crystal	case	functional	remark	initial-state O 1s core-level binding energy shift relative to the O average in the defect-free film [eV]	O 1s BE shift (initial state only, same atom, defective minus pristine) [eV]
amorphous InGaZnO4 of low density (5.53 g/cm³)	O atom (bonded to 2 Ga and 1 Zn; 2.92 Å from the defect) at an O vacancy holding two H (charge +2; as one H on metal and a hydroxyl; the missing O was bonded to 2 In and 1 Zn; nearest metals In at 2.1 Å, In at 2.1 Å, Zn at 2.6 Å, Zn at 3.6 Å and Zn at 3.6 Å)	r²SCAN	not checked against measurements; a learned potential made the glass; without the cell's charged background, about 0.2 eV higher per unit of positive charge; with the core hole its sign may differ	0.65	0.33